Computed values

Bi2S3O12 in C2/c, monoclinic
functional: r2SCAN
volume: 15.1 Å³ per atom

PtCr3V4 in P4/mmm, tetragonal
functional: r2SCAN
average interband contribution to Im(ε) in the 800–2500 nm range: 40

Ga3Pd2La2 in C2/m, monoclinic
functional: r2SCAN
rigidity modulus: 26.2 GPa
Young's modulus (Y): 71.2 GPa
Poisson ratio (ν): 0.36
theoretical density: 7.98 g/cm³
bulk modulus (K): 79.9 GPa
universal elastic anisotropy index: 1.8

AlAgNi6 in P4/mmm, tetragonal
functional: r2SCAN
E_f: -0.06 eV/atom